Computed values

LaFe (Cmcm) by r²SCAN -> D(E) averaged from about 0.2 eV below to about 0.2 eV above E$_{F}$ 0.963 states/eV per atom, avg. Fermi velocity v$_{F}$ 3.387 10⁵ m/s, spin polarization around the Fermi energy -24.71 %, maximum local spin moment 2.553 Bohr magnetons
C$_{10}$Br$_{22}$ (P$\bar{1}$), under biaxial strain of -1.6% in the (100) plane by r2SCAN+D3(BJ) -> volume 24.6 Å3/atom
BaTi$_{2}$AlO$_{6}$ (Cm), +2% strain along the [001] axis, no transverse cell relaxation by r²SCAN -> theoretical band gap 0.27 eV
TiFeIr6 (P-6m2) by PBEsol (remark: not the ground state) -> theoretical band gap 0.00 eV
TiPt$_{2}$S$_{2}$Se$_{4}$ (P$\bar{3}$m1) by vdW-DF-cx -> volume 20.7 Å3/atom
lithium thioantimonate (Li$_{3}$SbS$_{4}$) (I4/mmm), at a pressure of 6 GPa by r2SCAN+D4 -> theoretical band gap 0.00 eV
hexagonal iron germanide, ε_[11$\bar{2}$0] = +0.8%, uniaxial by PBEsol -> mean strain normal to the load axis -0.243 %
barium iron tantalate (Ba$_{2}$FeTaO$_{6}$) (P4/mmm) by HSE06 (remark: not the ground state) -> total magnetic moment per atom 0.50 μB/atom
BaAg$_{2}$SnSe$_{3}$Te (P1), under biaxial strain of -2% in the (001) plane by LDA -> volume 26.7 Å3/atom
TaCo2 (Fd-3m), at 3 GPa by HSE06 -> theoretical band gap 0.00 eV
Mg$_{7}$S$_{2}$Se$_{2}$Te$_{3}$ (R3m) by PET-OMat-S+D3(BJ) (machine-learned potential) -> frequency of the lowest Γ-point optical mode (negative values denote imaginary frequencies) 19.74 cm-1
hexagonal cesium nickel fluoride, spin-polarized, FM by r²SCAN -> E$_{form}$ -2.59 eV/atom
Zr$_{3}$Ir$_{2}$RhAl$_{3}$ (P$\bar{6}$2m) by PBEsol -> volume 16.9 Å3/atom
Co$_{2}$PtNi$_{2}$Al$_{5}$ (Amm2) by MS1 -> D(E) averaged from about 0.2 eV below to about 0.2 eV above E$_{F}$ 0.384 states/eV per atom, spin polarization around the Fermi energy -10.15 %, maximum local spin moment 0.988 Bohr magnetons
Cd4S3Se (Pc) by r²SCAN -> theoretical band gap 1.43 eV
Nb$_{4}$ReMo (Cmmm), at a pressure of 6 GPa by r²SCAN -> D(E) averaged from about 0.2 eV below to about 0.2 eV above E$_{F}$ 0.545 states/eV per atom